| formula | symmetry | case | method | remark | result |
|---|---|---|---|---|---|
| monoclinic zirconium(IV) oxide | - | fluorine–niobium complex (F_O–Nb_Zr), charge 0, spin 1, on the O site with 3 Zr at a mean 2.09 Å, about C1 symmetry, nucleus: O with 3 Zr at 2.14 to 2.24 Å and 1 Nb at 2.18 Å, 2.18 Å from the atom with the most spin | hybrid DFT (HSE06) | - | p-projected spin magnetization within the atom's PAW sphere 0.009 electrons |
| tetragonal niobium trialuminide | I4/mmm | solute Cd atoms, element-rich limits at μ_i = μ_i(pure element) or where a vacancy formation energy reaches zero, other compounds neglected | RPBE on r2SCAN geometries | the same calculation in r2SCAN missed its lab check | equilibrium activation energy for diffusion by the Al vacancy mechanism, relative to its most stable site (Nb-rich limit) 2.41 eV; Q (V_Al mechanism, equilibrium, Al-rich, from the most stable site) 2.97 eV |
| bare (110) face of GaAs | - | surface As atom (bonded to 3 Ga, and to Al of the adsorbate; 0.1 Å below the adsorbate-free surface's top heavy atom; one of 2 alike) beside the adsorbed product of the step AlMe3 → AlMe2* + Me*, θ = 0.74 nm⁻² | HSE06 ΔSCF on r2SCAN+rVV10 geometries | its lab check passed, but had no case like this; the product may have lower forms | As 3d5/2 chemical shift referenced to the substrate's own As 3d5/2 line -0.07 eV |
| bulk BAs (F-43m) in which S substitutes for 3.12% of the As (N_S = 1.1×10²¹ cm⁻³) | - | neutral dopants arranged periodically, fixed undoped r2SCAN cell, without spin-orbit interaction | HSE06 on r2SCAN geometries | not checked against measurements | dopant scattering strength for electrons 0.01 eV from the band edge at scattering vector 0.66 Å⁻¹, as rms matrix element times cell volume 7 eV Å³ |
| MoF5–F bond-breaking step MoF6* → MoF5* + F* on Si-terminated t-MoSi2(112) with 6.5 CH3 nm⁻² preadsorbed | - | supercell area of 1.24 nm² | optB88-vdW//rev-vdW-DF2 | the same calculation in rev-vdW-DF2 missed its lab check on clean surfaces' barriers; the surface itself rearranges; the layer rearranges into a higher form than its reference, and a lower one may exist; the layer has a lower arrangement that the search missed; the saddle has no imaginary mode on a rigid slab; may include a further rebuilding of the surface; the saddle is mainly another motion than the bond's breaking | E_TS − E_IS, with the adsorbed reactant as initial state 0.49 eV |
| the gas-phase protolysis RhF6 + CH3OH → Rh(CH3O)F5 + HF | - | - | PBE0-D3(BJ)//ωB97X-D3(BJ) | the same calculation in ωB97M-V missed its lab check on transition metals' reaction enthalpies; spin-contaminated; a ground state's spin is unsure | heat of reaction ΔH at 298 K -111.3 kJ/mol |
| cubic platinum dialuminide | Fm-3m | vacancy-mediated migration of iridium, Al-site substitutional–vacancy pair, vacancy also on the Al site | DFT (r2SCAN) | not checked against measurements | binding energy of the solute–vacancy pair (positive values mean binding) 1.08 eV |
| the gas-phase oxidative addition Mo(C6H6)(CO)2 + H2O → MoH(C6H6)(OH)(CO)2 | - | - | transition-state theory with Eckart tunneling on PW6B95-D3(BJ)//ωB97X-D3(BJ) | the same calculation in ωB97M-V missed its lab check on rates; may be far slower at low pressure | log10 k_HPL at 100 °C (k in cm³/molecule/s) -18.9; log10 k_HPL at 200 °C (k in cm³/molecule/s) -17.7; log10 k_HPL at 300 °C (k in cm³/molecule/s) -16.9; log10 k_HPL at 400 °C (k in cm³/molecule/s) -16.3 |
| o-hafnium(IV) oxide | Pca21 | fluorine–scandium complex (F_O–Sc_Hf), charge +1, spin 1/2, on the O site with 3 Hf at a mean 2.10 Å, about C1 symmetry, nucleus: Hf with 7 O at 2.03 to 2.24 Å, 2.24 Å from the atom with the most spin | DD-PBE0 on HSE06 geometries | a lower, rearranged state exists; the electron may be partly the host's own | spin-up minus spin-down electron count in the atom's Voronoi cell -0.012 electrons |
| α-cristobalite SiO2(101) with 4.9 Q³ silanols/nm² | - | C atom (in C9H23HfN3; bonded to 3 H and N; C-N 1.46 Å) of the adsorbed product of the step O-Hf(NEtMe)3* + H → O-Hf(NEtMe)2(NMeCHMe)* + H2 (earlier: Hf(NEtMe)4 binds at O-H and loses NEtMe as HNEtMe), θ = 0.61 nm⁻² | HSE06 ΔSCF on r2SCAN+rVV10 geometries | not checked against measurements; the product may have lower forms | core-level C 1s binding-energy shift relative to C bonded to 3 H and N in gaseous Hf(NEtMe)4, a mean over 4 such atoms 0.40 eV |
| pristine Ta-terminated θ-TaN (0001) surface | - | ordered monolayer of the phosphonic acid C8H19O3P (R-PO(OH)2 → RPO3H* + ½ H2, R = octyl), areal density 3.84 nm⁻², 2-molecule supercell | r2SCAN+rVV10 on rev-vdW-DF2 geometries | not checked against measurements; the uncoated surface has a lower, rebuilt form; a head's P has sunk onto the metal, so it's no plain phosphonate; a packing that reacted further is lower, so the layer may not last; a proton has passed between the heads, so the equation gives their average form | SAM formation energy per molecule vs the unfunctionalized surface and gas-phase precursor (negative if exothermic) -4.00 eV |
| bare monoclinic WO3(001) | - | etch step *OH + *OH → *O + H2O(g) (H2O forming from OH and a neighbouring OH; once the site has reacted with 2 HF), 1.08 nm² cell | rev-vdW-DF2//r2SCAN+rVV10 | not checked against measurements; other bonds change too; the initial surface may have a lower form | reaction energy (to separated products), optimal site found 0.56 eV |
| Mg at the Σ19 (116)[1-10] symmetric tilt grain boundary in bcc Mo | - | substituting for Mo, 1.63 solute atoms per nm² | DFT (r2SCAN) | - | min. Mg-Mo interatomic distance, d_min 2.72 angstrom; net Bader charge of the Mg solute atom 1.56 e; normal expansion relative to the clean grain boundary 0.02 angstrom |
| (11-20) surface of hexagonal (P-3m1) La2O3 | - | water chemical potential of -1.0 eV referenced to the isolated H2O molecule at 0 K, most stable termination found | r2SCAN+rVV10 | this method missed its lab check | γ_s 0.75 J/m^2 |
| diamond (carbon) | - | carbon–carbon complex (C_i–C_i), charge -1, C1 symmetry, local vibrational mode: the 9th highest of 9 found about its light atoms, mostly of atoms other than the defect's C and C | DFT (r2SCAN) | - | fraction of the mode's kinetic energy on one C atom 1.43 Å from the defect C atom 0.10; fraction of the mode's kinetic energy on one C atom 1.36 Å from the defect C atom 0.08; fraction of the mode's kinetic energy on one C atom 1.35 Å from the defect C atom 0.08; fraction of the mode's kinetic energy on one C atom 1.42 Å from the defect C atom 0.04 |
| amorphous InGaZnO_x (In/Ga/Zn molar ratio 4/1/1) | - | In atom (neighbours O at 2.03, 2.09, 2.10, 2.17 and 2.22 Å; nearest metal In at 3.14 Å; 2.25 Å from the defect) at an O vacancy with one H 2.9 Å away (charge 0; as H on metal; the missing O was bonded to 3 In and 1 Zn; the metals nearest to the vacant site are In at 2.1 Å, In at 2.2 Å, Zn at 2.3 Å, In at 2.3 Å and In at 3.6 Å) | LAK on r2SCAN geometries | a learned potential made the glass; it may ionize in a larger cell; this form is never the stable one in HSE06 | N_s↑ − N_s↓ in the atom's PAW sphere 0.008 electrons; p-projected spin density integrated over the atomic PAW sphere 0.008 electrons; d-projected spin population within the atomic PAW sphere 0.005 electrons |
| surface dissociation step Hf(NH3)F* + * → Hf(NH3)* + F* on Hf/N-terminated HfN(100) | - | - | rev-vdW-DF2 | - | Hf-F bond length in the transition state (breaking bond) 3.45 angstrom; rigid-slab imaginary frequency at the first-order saddle point, given as a positive number 60 1/cm; Bader charge on the adsorbate in the transition state (net) -0.30 e; ZPE correction to the forward barrier 0.01 eV |
| [Rh(C2H7NO)(H2O)4]3+ in water | - | octahedral, singlet, ligand bound by 1 alcohol OH and 1 amine N, protonated at coordinated alcohol O; ligand, in any protonation state: ethanolamine | ωB97M-V/SMD//B3LYP-D4 with no outer waters | a structure keeps a stray imaginary mode | energy of the highest occupied molecular orbital -11.592 eV; LUMO energy (may be a diffuse state) -0.643 eV; ΔE_solv (continuum model) -1885.8 kJ/mol; dipole moment about the center of mass 4.22 D |
| β-trisilicon tetranitride | - | aluminum–hafnium complex (Al_Si–Hf_Si), charge 0, spin 1/2, about Cs symmetry, nucleus: Al with 4 N at 1.79 to 1.86 Å, part of the defect, 1.86 Å from the atom with the most spin | r2SCAN on HSE06 geometries | the isotropic part lacks core polarization | isotropic hyperfine parameter a for ²⁷Al -19.9 MHz; ²⁷Al anisotropic hyperfine constant b (A∥ = a + 2b) 0.44 MHz |
| 3C-carborundum | F-43m | substitutional scandium impurity at the silicon site, overall spin moment 0 μB when the defect charge is +1, 1 μB when it is 0 | DD-r2SCAN | the spin is unsure; may be a broken-symmetry spin state; from an extrapolated curve; such values missed their lab check | E_rel (q = +1, from the q = 0 geometry) 0.44 eV; Huang–Rhys factor on the q = +1 potential energy surface, starting from the q = 0 structure 8.4 |
| indium monophosphide | - | beryllium–sulfur complex (Be_In–S_P), charge 0, C3v symmetry, local vibrational mode: the highest of 6, 2-fold degenerate | DFT (r2SCAN) | - | proportion of the vibrational mode's kinetic energy localised on the beryllium of the defect 0.83; mode KE fraction on one P at 2.25 Å from defect Be (max. of 3 values) 0.05; 2nd largest fractional contribution to the mode kinetic energy among the 3 P neighbours 2.25 Å away from the Be of the defect 0.05; fraction of the mode's kinetic energy on a P atom 2.25 Å from the defect's Be atom (3rd largest fraction among 3 such atoms) 0.05 |
| gaseous GeBr2I2 | - | name: dibromodiiodogermane | binary-encounter-Bethe (BEB) theory on G0W0 levels//ωB97X-D3(BJ) | not checked against measurements | electron ionization (EI) cross-section peak energy 56 eV |
| amorphous InGaZnO_x (In/Ga/Zn molar ratio 1/4/1) | - | Ga atom (with a share of the trapped electrons; neighbours O at 1.89, 1.89 and 1.99 Å; nearest metal Ga at 2.43 Å; 1.57 Å from the defect) at an O vacancy (charge 0; the missing O was bonded to 3 Ga; nearest metals Ga at 1.5 Å, Ga at 1.6 Å, Ga at 2.6 Å, Ga at 3.5 Å and Zn at 3.5 Å) | DFT (r2SCAN) | such values missed their lab check; a learned potential made the glass | ⁷¹Ga quadrupole coupling constant (C_Q) -22.1 MHz; asymmetry parameter of the nuclear quadrupole interaction 0.81 |
| ligand redistribution Hf(CH3O)2(CH3)2(g) + Al(CH3)3(g) → Hf(CH3O)(CH3)3(g) + Al(CH3O)(CH3)2(g) | - | - | ωB97X-D3(BJ) | - | new Hf–C bond length in the first product 2.23 angstrom; Mayer bond order of the new Hf-C bond in the first product 0.98; partial atomic charge (Hirshfeld) on Hf in product 1 0.80 e; length of the newly formed Al–O bond in the second product 1.70 angstrom; Al–O Mayer bond order in the second product (new bond) 1.14; Hirshfeld charge of the aluminum atom in the second product 0.62 e |